Ag2AuTeSe3Br (space group #8) / GGA-PBEsol / mean atomic volume: 26.7 Å³ per atom
Cu2HgSnSe2STe (space group #8) / HISS / mean atomic volume: 25.0 Å³ per atom
ZrRuC (space group #189) / PET-OMAD-S (machine-learned potential) (remark: without LO-TO splitting) / highest optical phonon frequency at Γ: 445 1/cm
Ba2CaPbSe4 (space group P2/m) / HSE (remark: doubtful) / conduction-band effective mass: 0.44 mₑ